Simulation summary

rev-vdW-DF2 gives Si2H6(ads) → SiH3SiH2(ads) + H(ads) on Ir(211) at a F precoverage of 12.8 nm⁻² (1.09 nm² surface supercell) (remark: this method missed its lab check on clean surfaces' barriers; the layer rearranges into a higher form than its reference, and a lower one may exist; an adsorbate has partly split; an adsorbed state may be short-lived; the barrier may be too low, as DFT didn't follow the whole path; an earlier saddle may be higher) an activation barrier for the back reaction starting from separately adsorbed products of 1.41 eV.

optB88-vdW//rev-vdW-DF2 predicts that the elementary step Ru(PF3)5* → Ru(PF3)4* + PF3* on Ru(0001) at an I precoverage of 2.5 nm⁻² (1.59 nm² surface supercell) (remark: the same calculation in rev-vdW-DF2 missed its lab check on clean surfaces' barriers; an adsorbed state may be short-lived; the layer rearranges into a lower form than its reference; the layer has a lower arrangement that the search missed; the search may have missed a lower arrangement of the layer; the saddle is mainly another motion than the bond's breaking; further bonds break past the saddle) has an activation barrier for the back reaction starting from separately adsorbed products of 3.25 eV.

optB88-vdW//rev-vdW-DF2 gives H2(ads) → 2 H(ads) on Si-terminated tetragonal WSi2(112), Cl precoverage 8.0 nm⁻² (1.24 nm² surface supercell) (remark: the same calculation in rev-vdW-DF2 missed its lab check on clean surfaces' barriers; the surface itself rearranges; the layer rearranges into a lower form than its reference; the layer has a lower arrangement that the search missed; may include a further rebuilding of the surface; the products may have a lower form, or attract; the saddle is mainly another motion than the bond's breaking) an activation barrier for the back reaction starting from separately adsorbed products of 0.39 eV.

RPBE//rev-vdW-DF2 gives the transfer of one hydrogen atom from CH3CH2OH* to the surface, leaving CH3CH2O*, on Mo(110) initially covered with 2.3 EtCp groups/nm² (1.75 nm² surface supercell) an activation barrier for the back reaction starting from separately adsorbed products of 1.65 eV.

rev-vdW-DF2 gives the reaction SiHCl3* → SiHCl2* + Cl* on Si-terminated tetragonal MoSi2(112) precovered with 2.4 (CH3)3CN per nm² (1.65 nm² surface supercell) (remark: this method missed its lab check on clean surfaces' barriers; the layer rearranges into a higher form than its reference, and a lower one may exist; the barrier may be too low, as DFT didn't follow the whole path) an activation barrier for the back reaction starting from separately adsorbed products of 2.35 eV.

r2SCAN+rVV10//rev-vdW-DF2 gives HI* → H* + I* on CH2CHCH2-precovered Rh(111) (3.0 CH2CHCH2/nm²) (1.01 nm² surface supercell) (remark: the same calculation in rev-vdW-DF2 missed its lab check on clean surfaces' barriers; the saddle is mainly another motion than the bond's breaking; the slab's lower magnetic state isn't used) an activation barrier for the back reaction starting from separately adsorbed products of 2.43 eV.

r2SCAN+rVV10//rev-vdW-DF2 gives the reaction SiH3N(CH3)2* → N(CH3)2* + SiH3* on Si-terminated NbSi2(10-12) precovered with 13.7 Si per nm² (1.53 nm² cell) (remark: the same calculation in rev-vdW-DF2 missed its lab check on clean surfaces' barriers; the surface itself rearranges; the layer rearranges into a higher form than its reference, and a lower one may exist; the layer has a lower arrangement that the search missed) an activation barrier for the back reaction starting from separately adsorbed products of 1.12 eV.

optB88-vdW//rev-vdW-DF2 gives Si2H6* → 2 SiH3* over Co–Si-terminated CoSi(100) bearing 3.4 CH2CHCH2 per nm² (1.17 nm² surface supercell) (remark: the same calculation in rev-vdW-DF2 missed its lab check on clean surfaces' barriers; the layer rearranges into a higher form than its reference, and a lower one may exist; only an estimate, as no saddle converged) an activation barrier for the back reaction starting from separately adsorbed products of 0.91 eV, a transition-state energy relative to the gas-phase reactant of -0.55 eV and a transition-state destabilisation relative to the clean surface, both energies referenced to the gas (positive = less stable) of 1.02 eV.

rev-vdW-DF2 gives the reaction Si2H6* → 2 SiH3* on Ni/Si-terminated NiSi(111) precovered with 0.6 iPr-dad per nm² (1.54 nm² cell, iPr-dad: 1,4-diisopropyl-1,4-diazabutadiene) (remark: this method missed its lab check on clean surfaces' barriers) an activation barrier for the back reaction starting from separately adsorbed products of 1.92 eV and a transition-state energy relative to the gas-phase reactant of -0.02 eV.

rev-vdW-DF2 predicts that the reaction SiH2Cl2* → SiHCl2* + H* on Si-terminated CoSi2(111) precovered with 2.7 Me-amd per nm² (1.49 nm² cell, Me-amd: N,N'-dimethylacetamidinate) (remark: this method missed its lab check on clean surfaces' barriers; the layer rearranges into a lower form than its reference; the layer has a lower arrangement that the search missed) has an activation barrier for the back reaction starting from separately adsorbed products of 0.80 eV.

optB88-vdW//rev-vdW-DF2 predicts that the reaction H2O* + O* → 2 OH* on Si-terminated Mo3Si(110) precovered with 11.8 O per nm² (1.35 nm² surface supercell) (remark: the same calculation in rev-vdW-DF2 missed its lab check on clean surfaces' barriers; the surface itself rearranges; the layer has a lower arrangement that the search missed; the layer rearranges into a higher form than its reference, and a lower one may exist; the top lies below the separated reactants or products) has an activation barrier for the back reaction starting from separately adsorbed products of 1.21 eV.

rev-vdW-DF2 predicts that SiHCl3* scission to SiHCl2* + Cl* on Si-terminated RhSi (011) (MnP structure type, axis convention b < a < c) precovered by 20.2 Rh nm⁻² (1.58 nm² surface supercell) (remark: this method missed its lab check on clean surfaces' barriers; the saddle is mainly another motion than the bond's breaking) has an activation barrier for the back reaction starting from separately adsorbed products of 2.85 eV and a transition-state energy relative to the gas-phase reactant of -0.70 eV.

r2SCAN+rVV10//rev-vdW-DF2 gives the reaction SiH3Cl* → SiH3* + Cl* on Si-terminated IrSi(011) (axes b < a < c) precovered with 4.4 PF3 per nm² (1.57 nm² surface supercell) (remark: the same calculation in rev-vdW-DF2 missed its lab check on clean surfaces' barriers; an adsorbed state may be short-lived; only an estimate, as no saddle converged) an activation barrier for the back reaction starting from separately adsorbed products of 1.13 eV.